DFT results

WRuN₂ in No. 156
functional: DFT (PBE)
density of states within about 0.2 eV of the Fermi level: 0.572 states/eV per atom

RuPt in No. 123, (001) in-plane biaxial strain of -0.8%
functional: DFT (r2SCAN)
density of states within about 0.2 eV of the Fermi level: 1.311 states/eV per atom
mean Fermi velocity: 4.949 10⁵ m/s
energy relative to the unstrained cell: 2.638 meV/atom
mean in-plane stress, positive in tension: -3.644 GPa

NbZrGeO6 in P3m1
functional: DFT (PBE)
density of states within about 0.2 eV of the Fermi level: 0.312 states/eV per atom

lutetium (Lu) in No. 194
functional: WC
density of states within about 0.2 eV of the Fermi level: 1.608 states/eV per atom